As1 Cu1 S4 Sn1 (Imma)
functional: r²SCAN+SOC
remark: The undoped crystal's own electrons and holes change the coefficient by 10 μV/K or more up to 10¹⁸ per cm³ at 300 K, up to 10¹⁹ at 600 K and up to 10²⁰ at 900 K, and the second set's often at heavier doping and lower temperature too. Those values, of which some even have their sign reversed, hang on the gap, and on giving electrons and holes the same relaxation time. r2SCAN usually makes a gap too narrow. HSE06 gives these bands a gap of 0.66 eV
intrinsic a-axis thermopower at 300 K: -102 μV K⁻¹
intrinsic a-axis thermopower at 600 K: -34 μV K⁻¹
intrinsic a-axis thermopower at 900 K: -50 μV K⁻¹
S_b (undoped, 300 K): -41 μV K⁻¹
S_b (undoped, 600 K): -19 μV K⁻¹
S_b (undoped, 900 K): -44 μV K⁻¹